Formula & Space group & System & Theory & Remark & Result & lab value \\
\hline
dinickel silicide (Ni$_2$Si) & I4/mmm & - & HSE06 & - & computed band gap E$_g$ 0.0 eV & Ni2Si (Pnma): band gap 0 eV (metallic, no gap) \\
GeTaTi & I4/mmm & - & PBEsol+DMFT & - & largest persistent d-electron local moment in the paramagnet 0.110 Bohr magnetons; largest unscreened (instantaneous) d-shell local moment 1.627 Bohr magnetons; m*/m$_{band}$ 1.113 & - \\
Al$_3$Rh & P4$_2$/mnm & germanium replacing aluminum (2-fold site), sublattice concentration 1/24 & r2SCAN & - & a 6.510 angstrom; cell length c 6.377 angstrom; average bond length at the dopant site (2 nearest neighbors) 2.484 angstrom; atomic volume change ΔΩ/Ω$_0$ 0.037 % & - \\
S$_3$Sc$_2$Se$_3$Zr$_2$ & Pm & - & AM05 & doubtful: it includes the strain energy of another functional's geometry & mixing enthalpy with respect to P$\bar{6}$c2 ScZrSe$_3$ and P$\bar{6}$c2 ScZrS$_3$ 3.114 meV/atom & - \\
AuZn$_2$Zr & F$\bar{4}$3m & neutral hydrogen in an interstitial position, 32 atoms/cell & HSE06 & - & DOS near E$_F$ (about ±0.4 eV) 0.299 states/eV per atom & - \\
ScZn2Ga2 & I4/mmm & - & r2SCAN & - & DOS near E$_F$ (about ±0.4 eV) 0.237 states/eV per atom & - \\
AgCuGa & P$\bar{6}$m2 & indium replacing gallium, sublattice concentration 1/12 & PBEsol & doubtful & DOS near E$_F$ (about ±0.4 eV) 0.281 states/eV per atom & - \\
CoRh$_2$Se$_6$(110) surface & C2/m & film thickness 14.3 Å & PBEsol & - & average nearest-neighbour interatomic distance 2.364 angstrom; slab thickness between the outermost nuclei 13.68 angstrom; minimum atomic pair distance r$_{min}$ 2.265 angstrom & - \\
ZrPtGe & P63mc & (11-20) surface, 6.4 Å film & HSE06 & - & computed band gap E$_g$ 0.0 eV & - \\
InN$_2$Zr$_3$ & P6$_3$/mmc & carbon replacing nitrogen, sublattice concentration 1/12 & HSE06 & - & energy of substitution 1.3 eV & - \\
I$_5$KSn$_2$ & Fmmm & lead replacing tin, sublattice concentration 1/8 & r2SCAN & - & energy of substitution -0.8 eV & - \\
V4Rh5 & - & (100) film, about 8 Å thick ({110} on the underlying cubic axes), with Ru for the outermost Rh & PBEsol & - & average nearest-neighbour interatomic distance 2.433 angstrom; vertical height h between the lowest and highest atoms 6.586 angstrom; nearest-neighbour distance from a substitution site to the rest of the slab 2.274 angstrom & - \\